Simulation summary

Pt2In3 in P-3m1, under uniaxial strain of -3% in the [11-20] direction, other dimensions fixed by r2SCAN (remark: doubtful) -> strain energy 10.06 meV/atom
Rb2NaFeBr6 in Immm, 120° spin-spiral state by HSE06 -> calculated band gap 2.48 eV